First-principles data

the reaction CH2C(O)CCHCHC* + O* → CHC(O)CCHCHC* + OH* on Pt(111) by harmonic transition-state theory on optB88-vdW//rev-vdW-DF2 (remark: the same calculation in rev-vdW-DF2 missed its lab check on barriers) -> log10 of the forward rate constant in site⁻¹ s⁻¹ at 200 °C and unit coverages 1.6, log10 of the forward rate constant in site⁻¹ s⁻¹ at 300 °C and unit coverages 3.6, log10 of the forward rate constant in site⁻¹ s⁻¹ at 400 °C and unit coverages 5.0, log10 of the reverse rate constant in s⁻¹ at 300 °C, per site at unit coverages 2.6
amorphous phase of InGaZnO4 (270 K/ps quench), O atom (bonded to 3 In and 1 Ga; 2.75 Å from the defect) at an O vacancy with one H 2.3 Å away (charge -1; as H on metal; the missing O was bonded to 2 In and 2 Zn; the metals nearest to the vacant site are Zn at 1.6 Å, In at 1.8 Å, Zn at 1.9 Å, In at 2.3 Å and Ga at 3.4 Å) by LAK on r²SCAN geometries (remark: such values missed their lab check; a learned potential made the glass; it may ionize in a larger cell; metals trap two of the electrons, and in HSE06 such forms are almost never as stable as charge +1) -> ¹⁷O quadrupole coupling C_Q (eQV_zz/h) 2.86 MHz
initially bare Si(100), with buckled dimers (p(2×2)), after adsorbing 6.8 HCl per nm², 1.18 nm² cell by r²SCAN+rVV10 (remark: a rebuilt layer, which a real surface needn't reach; this method missed its lab check on level shifts) -> valence band edge of the top half of the slab, referenced to the vacuum level -6.02 eV, LUMO energy of the top half of the slab with respect to the vacuum level -4.39 eV
clean Ru(0001), N atom (bonded to C and W, and to Ru of the surface) of intact adsorbed W(NtBu)2(NMe2)2, coverage = 0.63/nm2 by r²SCAN ΔSCF on r²SCAN+rVV10 geometries (remark: not checked against measurements; partly dissociated, with a bond stretched by over 18%; at best metastable, as a reacted form is lower) -> core-level N 1s binding-energy shift (relative to N bonded to C and W in gaseous W(NtBu)2(NMe2)2, after adding the adsorbate-free surface's work function) 0.04 eV, initial-state part of the N 1s shift (relative to N bonded to C and W in gaseous W(NtBu)2(NMe2)2, after adding the adsorbate-free surface's work function) 2.38 eV, final-state (screening) part of the N 1s shift (relative to N bonded to C and W in gaseous W(NtBu)2(NMe2)2, after adding the adsorbate-free surface's work function) -2.34 eV